compound & space group & method & result \\
\hline
Mg-Rh-Cu compound Mg$_{4}$RhCu & I422 & PET-MAD-S 1.6 (machine-learned potential) & G$_{VRH}$ 27.71 GPa; isotropic Young's modulus in the Voigt–Reuss–Hill (VRH) scheme 72.58 GPa; stiffness matrix element C11 89.89 GPa; stiffness matrix element C12 68.12 GPa; stiffness matrix element C13 34.94 GPa; stiffness matrix element C33 115.6 GPa \\
HfGe2BiO8 & I-4m2 & SevenNet-0 (machine-learned potential) & G$_{VRH}$ 59.24 GPa; isotropic Young's modulus in the Voigt–Reuss–Hill (VRH) scheme 157.4 GPa; stiffness matrix element C11 251.1 GPa; stiffness matrix element C12 60.45 GPa; stiffness matrix element C13 113.3 GPa; stiffness matrix element C33 333.9 GPa \\
Ge4Sb4S5Te5 & Cm & rVV10 & G$_{VRH}$ 13.25 GPa; isotropic Young's modulus in the Voigt–Reuss–Hill (VRH) scheme 34.89 GPa; Hill-averaged Poisson ratio 0.317 \\
MgHg$_{2}$Se$_{3}$ (magnesium mercury selenide) & Cm & r2SCAN & G$_{VRH}$ 14.91 GPa; isotropic Young's modulus in the Voigt–Reuss–Hill (VRH) scheme 40.67 GPa; Hill-averaged Poisson ratio 0.364; speed of sound (longitudinal, polycrystalline) 3.286 km/s; transverse sound velocity v$_{t}$ of the polycrystalline aggregate 1.520 km/s; θ$_{D}$ from elastic constants 167.1 K \\
Fe-Co-Ni compound FeCo$_{2}$Ni$_{5}$ & Cmmm & PET-OMat-S (machine-learned potential) & G$_{VRH}$ 90.20 GPa; isotropic Young's modulus in the Voigt–Reuss–Hill (VRH) scheme 232.7 GPa; max. Γ phonon freq. (computed cell) 274.5 1/cm; excess enthalpy over a mechanical mixture of Cmmm Co$_{3}$Ni$_{5}$ and Cmmm Fe$_{3}$Ni$_{5}$ 0.153 meV/atom; Hill-averaged Poisson ratio 0.290; speed of sound (longitudinal, polycrystalline) 5.854 km/s \\
Y-Rh-Zn-Au compound Y$_{6}$Rh$_{4}$Zn$_{5}$Au & Amm2 & PET-OMAD-S (machine-learned potential) & G$_{VRH}$ 34.23 GPa; isotropic Young's modulus in the Voigt–Reuss–Hill (VRH) scheme 90.87 GPa; max. Γ phonon freq. (computed cell) 210.9 1/cm; excess enthalpy over a mechanical mixture of P$\bar{6}$2m Y$_{3}$Rh$_{2}$Au$_{3}$ and P$\bar{6}$2m Y$_{3}$Rh$_{2}$Zn$_{3}$ -6.289 meV/atom; Hill-averaged Poisson ratio 0.328; speed of sound (longitudinal, polycrystalline) 4.159 km/s \\
Ag-Cu-Al compound Ag$_{2}$Cu$_{2}$Al & P3m1 & EAM (force field) & G$_{VRH}$ 31.51 GPa; isotropic Young's modulus in the Voigt–Reuss–Hill (VRH) scheme 86.33 GPa; stiffness matrix element C11 163.1 GPa; stiffness matrix element C12 101.6 GPa; stiffness matrix element C13 76.49 GPa; stiffness matrix element C33 161.1 GPa \\
Ti-Co-Pt compound TiCo$_{2}$Pt & P4/mmm & MACE-MPA-0 (machine-learned potential) & G$_{VRH}$ 114.8 GPa; isotropic Young's modulus in the Voigt–Reuss–Hill (VRH) scheme 293.8 GPa; stiffness matrix element C11 349.3 GPa; stiffness matrix element C12 172.1 GPa; stiffness matrix element C13 170.4 GPa; stiffness matrix element C33 287.6 GPa \\
CaRhCoP$_{2}$ (calcium rhodium cobalt phosphide) & I$\bar{4}$m2 & PET-OMat-S (machine-learned potential) & G$_{VRH}$ 64.41 GPa; isotropic Young's modulus in the Voigt–Reuss–Hill (VRH) scheme 162.2 GPa; stiffness matrix element C11 198.0 GPa; stiffness matrix element C12 56.64 GPa; stiffness matrix element C13 80.23 GPa; stiffness matrix element C33 179.2 GPa \\
Pd$_{4}$S (palladium sulfide) & P$\bar{4}$2$_{1}$c & SevenNet-l3i5 (machine-learned potential) & G$_{VRH}$ 32.53 GPa; isotropic Young's modulus in the Voigt–Reuss–Hill (VRH) scheme 90.72 GPa; stiffness matrix element C11 204.7 GPa; stiffness matrix element C12 110.5 GPa; stiffness matrix element C13 122.1 GPa; stiffness matrix element C33 173.3 GPa \\
NbCoGe (niobium cobalt germanide) & F$\bar{4}$3m & MACE-MPA-0 (machine-learned potential) & G$_{VRH}$ 79.11 GPa; isotropic Young's modulus in the Voigt–Reuss–Hill (VRH) scheme 208.9 GPa; stiffness matrix element C11 293.3 GPa; stiffness matrix element C12 144.6 GPa; stiffness matrix element C44 82.45 GPa; Hill-averaged Poisson ratio 0.321 \\
Pb$_{4}$SnSe$_{2}$Te$_{3}$ & Cm & PBEsol & G$_{VRH}$ 27.97 GPa; isotropic Young's modulus in the Voigt–Reuss–Hill (VRH) scheme 70.14 GPa; Hill-averaged Poisson ratio 0.254; speed of sound (longitudinal, polycrystalline) 3.253 km/s; transverse sound velocity v$_{t}$ of the polycrystalline aggregate 1.869 km/s \\
Ir$_{4}$Bi$_{4}$TeS$_{3}$ & R3 & PET-OMAD-S (machine-learned potential) & G$_{VRH}$ 69.89 GPa; isotropic Young's modulus in the Voigt–Reuss–Hill (VRH) scheme 177.9 GPa; max. Γ phonon freq. (computed cell) 314.3 1/cm; excess enthalpy over a mechanical mixture of P213 IrBiTe and P213 IrBiS 47.56 meV/atom; Hill-averaged Poisson ratio 0.273; speed of sound (longitudinal, polycrystalline) 4.237 km/s \\
Nb$_{4}$InC$_{2}$P & P$\bar{6}$m2 & SevenNet-0 (machine-learned potential) & G$_{VRH}$ 52.26 GPa; isotropic Young's modulus in the Voigt–Reuss–Hill (VRH) scheme 142.4 GPa; stiffness matrix element C11 228.3 GPa; stiffness matrix element C12 119.6 GPa; stiffness matrix element C13 150.2 GPa; stiffness matrix element C33 282.3 GPa \\
Zn$_{5}$SSe$_{2}$Te$_{2}$ & Cm & Stillinger-Weber (force field) & G$_{VRH}$ 33.64 GPa; isotropic Young's modulus in the Voigt–Reuss–Hill (VRH) scheme 88.83 GPa; Hill-averaged Poisson ratio 0.320; speed of sound (longitudinal, polycrystalline) 4.933 km/s; transverse sound velocity v$_{t}$ of the polycrystalline aggregate 2.537 km/s; θ$_{D}$ from elastic constants 291.1 K \\
ordered Cs$_{0.5}$Rb$_{0.5}$S & Imm2 & PBEsol & G$_{VRH}$ 4.64 GPa; isotropic Young's modulus in the Voigt–Reuss–Hill (VRH) scheme 12.60 GPa; Hill-averaged Poisson ratio 0.357; speed of sound (longitudinal, polycrystalline) 2.628 km/s; transverse sound velocity v$_{t}$ of the polycrystalline aggregate 1.238 km/s; θ$_{D}$ from elastic constants 122.6 K \\
RbAgHgSe$_{2}$ (rubidium silver mercury selenide) & I$\bar{4}$m2 & PET-MAD-S 1.6 (machine-learned potential) & G$_{VRH}$ 8.80 GPa; isotropic Young's modulus in the Voigt–Reuss–Hill (VRH) scheme 23.63 GPa; Hill-averaged Poisson ratio 0.343; speed of sound (longitudinal, polycrystalline) 2.363 km/s; transverse sound velocity v$_{t}$ of the polycrystalline aggregate 1.156 km/s; θ$_{D}$ from elastic constants 127.6 K \\
Nb-Co-Ni-Al compound NbCoNiAl & F$\bar{4}$3m & PET-OMat-S (machine-learned potential) & G$_{VRH}$ 32.93 GPa; isotropic Young's modulus in the Voigt–Reuss–Hill (VRH) scheme 93.35 GPa; stiffness matrix element C11 201.0 GPa; stiffness matrix element C12 181.8 GPa; stiffness matrix element C44 70.13 GPa; Hill-averaged Poisson ratio 0.417 \\
Ag$_{3}$VTe$_{4}$ (silver vanadium telluride) & P$\bar{4}$3m & PBEsol & G$_{VRH}$ 8.63 GPa; isotropic Young's modulus in the Voigt–Reuss–Hill (VRH) scheme 22.83 GPa; stiffness matrix element C11 38.30 GPa; stiffness matrix element C12 13.21 GPa \\
Ti-Nb-Pd compound Ti$_{2}$NbPd$_{8}$ & C2/m & MACE-MPA-0 (machine-learned potential) & G$_{VRH}$ 59.56 GPa; isotropic Young's modulus in the Voigt–Reuss–Hill (VRH) scheme 159.7 GPa; Hill-averaged Poisson ratio 0.341; speed of sound (longitudinal, polycrystalline) 4.951 km/s; transverse sound velocity v$_{t}$ of the polycrystalline aggregate 2.433 km/s; θ$_{D}$ from elastic constants 325.5 K \\
Ti-Ta-W-Mo compound Ti$_{2}$TaW$_{2}$Mo$_{4}$ & C2/m & MACE-MPA-0 (machine-learned potential) & G$_{VRH}$ 92.89 GPa; isotropic Young's modulus in the Voigt–Reuss–Hill (VRH) scheme 248.5 GPa; Hill-averaged Poisson ratio 0.338; speed of sound (longitudinal, polycrystalline) 5.680 km/s; transverse sound velocity v$_{t}$ of the polycrystalline aggregate 2.812 km/s; θ$_{D}$ from elastic constants 371.8 K \\
ZrTiS2Se2 & P2/m & vdW-DF2 & G$_{VRH}$ 18.55 GPa; isotropic Young's modulus in the Voigt–Reuss–Hill (VRH) scheme 46.40 GPa; Hill-averaged Poisson ratio 0.251 \\
In$_{6}$GaN$_{7}$ (indium gallium nitride) & I$\bar{4}$m2 & PET-MAD-S 1.6 (machine-learned potential) & G$_{VRH}$ 58.78 GPa; isotropic Young's modulus in the Voigt–Reuss–Hill (VRH) scheme 155.2 GPa; stiffness matrix element C11 244.6 GPa; stiffness matrix element C12 61.65 GPa; stiffness matrix element C13 123.0 GPa; stiffness matrix element C33 190.3 GPa \\
Ru-Co-Ni compound Ru$_{3}$Co$_{5}$Ni$_{2}$ & Cm & MACE-MPA-0 (machine-learned potential) & G$_{VRH}$ 110.8 GPa; isotropic Young's modulus in the Voigt–Reuss–Hill (VRH) scheme 285.4 GPa; max. Γ phonon freq. (computed cell) 244.3 1/cm; Hill-averaged Poisson ratio 0.287; speed of sound (longitudinal, polycrystalline) 6.096 km/s; transverse sound velocity v$_{t}$ of the polycrystalline aggregate 3.330 km/s \\
Li-Ag-Sc-Bi compound LiAg$_{5}$Sc$_{2}$Bi$_{4}$ & C2/m & PET-MAD-S 1.6 (machine-learned potential) & G$_{VRH}$ 18.23 GPa; isotropic Young's modulus in the Voigt–Reuss–Hill (VRH) scheme 49.55 GPa; max. Γ phonon freq. (computed cell) 308.9 1/cm; excess enthalpy over a mechanical mixture of P$\bar{3}$m1 Li$_{3}$ScBi$_{2}$ and P$\bar{3}$m1 Ag$_{3}$ScBi$_{2}$ -11.60 meV/atom; Hill-averaged Poisson ratio 0.359; speed of sound (longitudinal, polycrystalline) 3.030 km/s \\
Cu$_{3}$AuAg$_{2}$In$_{4}$Sn$_{2}$ & Fmm2 & PET-OMAD-S (machine-learned potential) & G$_{VRH}$ 19.01 GPa; isotropic Young's modulus in the Voigt–Reuss–Hill (VRH) scheme 52.62 GPa; max. Γ phonon freq. (computed cell) 188.5 1/cm; excess enthalpy over a mechanical mixture of P$\bar{4}$m2 Au$_{2}$AgIn$_{2}$Sn and P$\bar{4}$m2 Cu$_{2}$AgIn$_{2}$Sn 2.949 meV/atom; Hill-averaged Poisson ratio 0.384; speed of sound (longitudinal, polycrystalline) 3.377 km/s \\
YTaN2O & Pmc21 & SevenNet-0 (machine-learned potential) & G$_{VRH}$ 79.99 GPa; isotropic Young's modulus in the Voigt–Reuss–Hill (VRH) scheme 207.6 GPa; Hill-averaged Poisson ratio 0.297; speed of sound (longitudinal, polycrystalline) 5.798 km/s; transverse sound velocity v$_{t}$ of the polycrystalline aggregate 3.113 km/s; θ$_{D}$ from elastic constants 444.4 K \\
SrCaPd$_{2}$O$_{6}$ (strontium calcium palladium oxide) & Amm2 & PBEsol & G$_{VRH}$ 72.07 GPa; isotropic Young's modulus in the Voigt–Reuss–Hill (VRH) scheme 186.6 GPa; max. Γ phonon freq. (computed cell) 625.5 1/cm; excess enthalpy over a mechanical mixture of Cmcm CaPdO$_{3}$ and Cmcm SrPdO$_{3}$ 6.481 meV/atom; Hill-averaged Poisson ratio 0.294; speed of sound (longitudinal, polycrystalline) 6.304 km/s \\
Rb$_{2}$TeO$_{2}$F$_{4}$ & C2/m & PBEsol & G$_{VRH}$ 9.95 GPa; isotropic Young's modulus in the Voigt–Reuss–Hill (VRH) scheme 26.04 GPa; Hill-averaged Poisson ratio 0.308; speed of sound (longitudinal, polycrystalline) 2.857 km/s; transverse sound velocity v$_{t}$ of the polycrystalline aggregate 1.504 km/s \\
ordered BaSe$_{0.8}$Te$_{0.2}$ & Immm & PET-OMAD-S (machine-learned potential) & G$_{VRH}$ 19.41 GPa; isotropic Young's modulus in the Voigt–Reuss–Hill (VRH) scheme 49.39 GPa; Hill-averaged Poisson ratio 0.272; speed of sound (longitudinal, polycrystalline) 3.478 km/s; transverse sound velocity v$_{t}$ of the polycrystalline aggregate 1.946 km/s; θ$_{D}$ from elastic constants 194.2 K \\
ZnCd$_{3}$Hg$_{2}$S$_{4}$Se$_{2}$ & P1 & PET-OMat-S (machine-learned potential) & G$_{VRH}$ 17.95 GPa; isotropic Young's modulus in the Voigt–Reuss–Hill (VRH) scheme 48.12 GPa; max. Γ phonon freq. (computed cell) 276.1 1/cm; excess enthalpy over a mechanical mixture of P1 Cd$_{3}$Hg$_{3}$S$_{4}$Se$_{2}$ and P1 Zn$_{3}$Cd$_{3}$S$_{4}$Se$_{2}$ -4.677 meV/atom; Hill-averaged Poisson ratio 0.341; speed of sound (longitudinal, polycrystalline) 3.610 km/s \\
La$_{8}$As$_{5}$S$_{3}$ & R$\bar{3}$m & MACE-MPA-0 (machine-learned potential) & G$_{VRH}$ 40.74 GPa; isotropic Young's modulus in the Voigt–Reuss–Hill (VRH) scheme 102.3 GPa; stiffness matrix element C11 121.3 GPa; stiffness matrix element C12 39.00 GPa; stiffness matrix element C13 49.77 GPa; stiffness matrix element C33 107.1 GPa \\